Computed values

We ran PBEsol on U2Co3Si (P63/mmc, No. 194) and found that its density is 13.84 g/cm³, its mean distance to the nearest neighbour is 2.461 Å, its lattice constant a is 5.037 Å, its lattice constant c is 7.436 Å and its mean distance from the Co site to its 12 nearest neighbours is 2.648 Å. Experimentally, it has a = 5.139, c = 7.585 Å (MgZn2 type).
We ran PBEsol on LaBi2 (Cmce, No. 64) and found that its density is 9.694 g/cm³, its mean distance to the nearest neighbour is 3.193 Å, its lattice constant a is 6.552 Å, its lattice constant b is 6.451 Å, its lattice constant c is 18.05 Å and its shortest distance from Bi to another atom is 3.086 Å.
We ran r2SCAN on CaIn4As2 (C2/m, No. 12) and found that its density is 5.960 g/cm³, its mean distance to the nearest neighbour is 2.841 Å, its lattice constant a is 12.04 Å, its lattice constant b is 3.914 Å, its lattice constant c is 9.016 Å and its β of the conventional cell is 121.6 °.
When ordered Hg0.5Cd0.5Te (P-4m2, No. 115) is calculated with PBEsol, the density is 6.850 g/cm³, the mean distance to the nearest neighbour is 2.816 Å, the lattice constant a is 4.606 Å, the lattice constant c is 12.99 Å and the mean distance from the Hg site to its 4 nearest neighbours is 2.821 Å.
We ran HSE06 on Ag2CdSiSTe3 (P1, No. 1) (ordering with P1 symmetry, 50% of pairs unlike) and found that its density is 5.484 g/cm³, its mean distance to the nearest neighbour is 2.465 Å, its lattice constant a is 7.499 Å, its lattice constant b is 7.522 Å and its lattice constant c is 8.707 Å.
When CsLaGe2O6 (P4/mmm, No. 123) is calculated with r2SCAN, the density is 7.115 g/cm³, the mean distance to the nearest neighbour is 2.100 Å, the lattice constant a is 3.937 Å, the lattice constant c is 7.726 Å and the mean distance from the Ge site to its 6 nearest neighbours is 1.968 Å.
We ran PBEsol on α-quartz SiO2 (P3221) and found that its density is 2.578 g/cm³, its mean distance to the nearest neighbour is 1.621 Å, its lattice constant a is 4.958 Å, its lattice constant c is 5.453 Å and its shortest distance from Si to another atom is 1.621 Å. Measurements on it find a density of 2.65 g/cm³ (β-quartz (low-temperature form, trigonal), 293 K) and a = 4.913, c = 5.404 Å (quartz (low, below 573 C)).
We ran PBEsol on zinc disulfate (ZnS2O7) (P-1, No. 2) and found that its density is 2.958 g/cm³, its mean distance to the nearest neighbour is 1.530 Å, its lattice constant a is 4.909 Å, its lattice constant b is 6.902 Å, its lattice constant c is 8.308 Å and its mean distance from the Zn site to its 6 nearest neighbours is 2.066 Å.
We ran rVV10 on C2H4Te2 (Pna21) and found that its density is 3.494 g/cm³, its mean distance to the nearest neighbour is 1.421 Å, its lattice constant a is 18.22 Å, its lattice constant b is 4.465 Å, its lattice constant c is 6.620 Å and its mean distance from the Te site to its first shell of neighbours is 1.872 Å.
We ran r2SCAN on Fe3Co2Pt (P-3m1) and found that its density is 10.70 g/cm³, its mean distance to the nearest neighbour is 2.458 Å, its lattice constant a is 4.120 Å, its lattice constant c is 5.073 Å and its mean distance from the Pt site to its 8 nearest neighbours is 2.566 Å.
We ran PBEsol on TiFeAs (P-62m, No. 189) and found that its density is 7.564 g/cm³, its mean distance to the nearest neighbour is 2.424 Å, its lattice constant a is 6.087 Å, its lattice constant c is 3.667 Å and its mean distance from the Ti site to its 15 nearest neighbours is 2.838 Å.
We ran r2SCAN on Pt2Ag (Cmcm, No. 63) and found that its density is 17.41 g/cm³, its mean distance to the nearest neighbour is 2.775 Å, its lattice constant a is 4.082 Å, its lattice constant b is 11.99 Å and its lattice constant c is 3.883 Å.
When CeCuHf2N4 (Cmcm, No. 63) is calculated with PBEsol, the density is 10.69 g/cm³, the mean distance to the nearest neighbour is 2.076 Å, the lattice constant a is 3.239 Å, the lattice constant b is 10.75 Å, the lattice constant c is 11.00 Å and the mean distance from the Ce site to its 2 nearest neighbours is 2.354 Å.
We ran r2SCAN on Ag7Ga3 (C2/m, No. 12) and found that its density is 9.476 g/cm³, its mean distance to the nearest neighbour is 2.802 Å, its lattice constant a is 14.53 Å, its lattice constant b is 4.138 Å, its lattice constant c is 5.726 Å and its β of the conventional cell is 101.0 °.
When Mg4Hg4S7Se (P3m1, No. 156) is calculated with HSE06, the density is 5.037 g/cm³, the mean distance to the nearest neighbour is 2.500 Å, the lattice constant a is 4.130 Å, the lattice constant c is 26.85 Å and the mean distance from the Hg site to its 4 nearest neighbours is 2.556 Å.
When Ti4C2AsSe (P-6m2) is calculated with r2SCAN, the density is 5.729 g/cm³, the mean distance to the nearest neighbour is 2.287 Å, the lattice constant a is 3.242 Å, the lattice constant c is 11.76 Å and the mean distance from the Ti site to its 3 nearest neighbours is 2.179 Å.
When Pt4CoAl5 (P4/mmm, No. 123) is calculated with PBEsol, the density is 11.78 g/cm³, the mean distance to the nearest neighbour is 2.599 Å, the lattice constant a is 2.945 Å, the lattice constant c is 15.83 Å and the mean distance from the Pt site to its first shell of neighbours is 2.749 Å.
When MnNi6 (C2/m, No. 12) is calculated with PBEsol, the density is 9.135 g/cm³, the mean distance to the nearest neighbour is 2.433 Å, the lattice constant a is 10.70 Å, the lattice constant b is 2.468 Å, the lattice constant c is 6.032 Å and the β of the conventional cell is 111.7 °.
When CoAg (R-3m) (spins alternating (11-20) planes) is calculated with PBEsol, the density is 10.17 g/cm³ and the mean distance to the nearest neighbour is 2.616 Å.
When Dy2Pt5Si2 (P4/mmm) is calculated with PBEsol, the density is 14.88 g/cm³, the mean distance to the nearest neighbour is 2.578 Å, the lattice constant a is 4.113 Å, the lattice constant c is 8.951 Å and the mean distance from the Dy site to its first shell of neighbours is 3.049 Å.
When C12H16NiO2Te8 (P-1, No. 2) is calculated with rVV10, the density is 3.708 g/cm³, the mean distance to the nearest neighbour is 1.393 Å, the lattice constant a is 7.571 Å, the lattice constant b is 8.247 Å, the lattice constant c is 10.18 Å and the mean distance from the Te site to its first shell of neighbours is 2.167 Å.
When VOCl3 (Aem2, No. 39) is calculated with rev-vdW-DF2, the density is 2.134 g/cm³, the mean distance to the nearest neighbour is 1.919 Å, the lattice constant a is 8.050 Å, the lattice constant b is 10.71 Å, the lattice constant c is 6.252 Å and the mean distance from the Cl site to its first shell of neighbours is 2.141 Å.
When Li2WS4 (I-42m) is calculated with rev-vdW-DF2, the density is 3.202 g/cm³, the mean distance to the nearest neighbour is 2.288 Å, the lattice constant a is 6.032 Å, the lattice constant c is 9.291 Å and the mean distance from the Li site to its 4 nearest neighbours is 2.485 Å.
When Ge5S2Se2Te (R3m, No. 160) is calculated with r2SCAN, the density is 5.054 g/cm³, the mean distance to the nearest neighbour is 2.620 Å, the lattice constant a is 3.914 Å, the lattice constant c is 52.97 Å and the mean distance from the Ge site to its 6 nearest neighbours is 2.891 Å.
We ran r2SCAN on Pd5ZnAl2 (Cmmm) and found that its density is 9.460 g/cm³, its mean distance to the nearest neighbour is 2.618 Å, its lattice constant a is 7.182 Å, its lattice constant b is 8.033 Å, its lattice constant c is 3.964 Å and its mean distance from the Pd site to its 12 nearest neighbours is 2.736 Å.
We ran r2SCAN on Ti3WCu3 (R3m, No. 160) and found that its density is 8.324 g/cm³, its mean distance to the nearest neighbour is 2.639 Å, its lattice constant a is 2.790 Å, its lattice constant c is 45.99 Å and its mean distance from the W site to its 12 nearest neighbours is 2.857 Å.
We ran r2SCAN on LuNbSe4 (C2/c, No. 15) and found that its density is 6.670 g/cm³, its mean distance to the nearest neighbour is 2.569 Å, its lattice constant a is 8.076 Å, its lattice constant b is 14.02 Å, its lattice constant c is 6.410 Å and its β of the conventional cell is 126.8 °.
We ran r2SCAN on platinum (Pt) (uniaxial strain ε = -3.6% along [001]) and found that its density is 21.20 g/cm³, its mean distance to the nearest neighbour is 2.763 Å, its shortest distance from Pt to its first shell of neighbours is 2.763 Å, its longest distance from Pt to its first shell of neighbours is 2.835 Å and its mean transverse strain is 1.672 %. In experiments on unstrained Pt (Fm-3m), the density is 21.3 g/cm³ (293 K).
We ran r2SCAN on Sr3Pd (P6322) and found that its density is 3.540 g/cm³, its mean distance to the nearest neighbour is 3.043 Å, its lattice constant a is 7.458 Å, its lattice constant c is 7.192 Å and its mean distance from the Pd site to its 6 nearest neighbours is 3.043 Å.
When SrSiO3 (Pm-3m) (-1.5% biaxial strain in the (001) plane) is calculated with HSE06, the density is 5.665 g/cm³, the mean distance to the nearest neighbour is 1.959 Å, the shortest distance from Si to its first shell of neighbours is 1.799 Å, the longest distance from Si to its first shell of neighbours is 1.853 Å and the strain normal to the (001) plane is 1.479 %. Measurements on unstrained SrSiO3 (hexagonal SrSiO3) find a density of 3.65 g/cm³ (single crystal).
When C14H14N4Se4 (P-1) is calculated with r2SCAN+D3(BJ), the density is 2.219 g/cm³, the mean distance to the nearest neighbour is 1.215 Å, the lattice constant a is 5.054 Å, the lattice constant b is 9.232 Å, the lattice constant c is 9.572 Å and the mean distance from the Se site to its first shell of neighbours is 1.832 Å.
We ran r2SCAN on YPd2In3 (P6/mmm, No. 191) and found that its density is 8.437 g/cm³, its mean distance to the nearest neighbour is 2.861 Å, its lattice constant a is 5.762 Å, its lattice constant c is 4.424 Å and its mean distance from the In site to its 8 nearest neighbours is 2.824 Å.